formula & space group & case & functional & remark & result \\
\hline
Au$_{2}$CaSe$_{4}$ & No. 88 & external pressure of 1 GPa & HSE06 & - & calculated direct gap E$_{g}$,dir 0.781 eV; median energy of optical excitations 2.994 eV \\
Al$_{2}$Zn$_{5}$Ca$_{2}$ & No. 123 & - & HSE06 & doubtful & density of states N(E) averaged over approximately E$_{F}$ ± 0.2 eV 0.301 states/eV per atom \\